{"formula": "ZnMn2S4", "sg": "Fd-3m", "xc": "GGA-PBEsol", "lattice constant a [Å]": 9.634, "density [g/cm³]": 4.509, "mean distance to the nearest neighbour [Å]": 2.287}